Within r²SCAN, NaCuZrTe2S (C2/m, #12) is found to have a Fermi-level density of states g(EF) in the presence of SOC of 0.12 per eV per atom. Within r²SCAN, Cu3Zn2 (R-3m, #166) is found to have a n(Cu 3d) per atom summed over filled states of 9.8, an occupied Cu 3d band center relative to the Fermi level of -3.17 eV, a n(Zn 3d) per atom summed over filled states of 10 and an occupied Zn 3d band center relative to the Fermi level of -7.98 eV. Within r²SCAN, C15 LaPt2 (Fd-3m, #227) is found to have a CIE 1976 lightness of 79, an a* of 5, a b* coordinate in CIELAB colour space of 2 and a metric chroma C*ab of 6. Within r2SCAN+U, Na2U(PO4)2 (P-3) is found to have a convex hull distance ΔE_hull of 9 meV atom⁻¹ and a density ρ of 4.08 g/cm³. Within r2SCAN+rVV10 shifted to the HSE06 gap, C10H8N4 (P-1, #2) is found to have a static index of refraction (electronic only) of 1.86, an electronic contribution to the dielectric constant of 3.47, a refractive index at 589 nm of 1.94, a birefringence Δn at long wavelengths of 0.657, a birefringence value (Δn) at λ = 589 nm of 0.780 and an Abbe number (νd) of 14. KCoRuCl6 (C2, #5) was studied in r2SCAN+U+rVV10, where its largest on-site spin moment (sphere-integrated) equals 2.67 Bohr magnetons. Within r2SCAN+U+rVV10, Fe2InI6Cl2 (P1, #1) is found to have a calculated band gap of 0.8 eV. Within HSE06, TiHSeCl (R3m, #160) is found to have a calculated direct band gap of 2.27 eV and a calculated fundamental gap including spin–orbit effects of 1.92 eV. Within r2SCAN+rVV10 shifted to the HSE06 gap, C11H7ClO3 (P-1) is found to have a static index of refraction (electronic only) of 1.83, an electronic contribution to the dielectric constant of 3.34, a refractive index at 589 nm of 1.88, a birefringence Δn at long wavelengths of 0.501, a birefringence value (Δn) at λ = 589 nm of 0.569 and an Abbe number (νd) of 20. Within r²SCAN, PtGeSe (Pca21, #29) is found to have a stiffness coefficient c11 of 271 GPa, a stiffness coefficient c12 of 69.1 GPa, a stiffness coefficient c13 of 66.9 GPa, a stiffness coefficient c22 of 258 GPa, a stiffness coefficient c23 of 61.8 GPa and a stiffness coefficient c33 of 279 GPa. Within r2SCAN+U, KSn2MoF8 (P-1, #2) is found to have an electron effective mass mn* (density of states) of 0.90 m_0, an effective density of states in the conduction band at 300 K of 2.1e+19 per cm³, a splitting between the lowest CB and the next like-spin CB of 1.20 eV, an energy offset to the CBM of the other spin channel of 0.05 eV, a hole effective mass mh* of 2.0 m_0 and an effective hole mass for density of states calculations of 1.8 m_0. Sc4Zn3In (R-3m) was studied in r²SCAN, where its ρλ product along the least favorable axis equals 16.1 ×10⁻¹⁶ Ω m². Within r2SCAN+rVV10, Cs2(O2)Br (C2/m) is found to have a volume of 33 Å³ per atom. C20H26Cl6N6O4Pu (P-1, #2) was studied in r2SCAN with spin–orbit coupling, where its spin-orbit-induced spin splitting in the valence band equals 0.00 meV, its spin-splitting parameter α of the valence band equals 0.00 eV Å, its spin splitting ΔCB equals 0.00 meV and its CB spin-splitting coefficient α equals 0.00 eV Å. Within r²SCAN, Cu4Au3 (Immm, #71) is found to have a modulus of elasticity in shear of 39.0 GPa, a Young's modulus of 108 GPa, a Poisson ratio (ν) of 0.39, a density ρ of 14.2 g/cm³, a bulk modulus of 158 GPa and an elastic anisotropy index Aᵁ of 2.1. Within r2SCAN+rVV10, K2Sc2NpS6 (C2/m, #12) is found to have a mean net atomic charge of K from Bader analysis of 0.82 e, a mean net atomic charge of Sc from Bader analysis of 1.88 e, a mean net atomic charge of Np from Bader analysis of 2.04 e and a mean net atomic charge of S from Bader analysis of -1.24 e.